Calculated properties

## wurtzite zinc monoxide (P63mc), substitutional Bi on the Zn site, charge +1
GGA-PBEsol results
distance from Bi to O (the 3 nearest O): 2.20 Å
stretching force constant between Bi and O (the 3 nearest O): 9.5 eV/Å²
distance from Bi to O (the 4th nearest O): 2.24 Å
stretching force constant between Bi and O (the 4th nearest O): 7.4 eV/Å²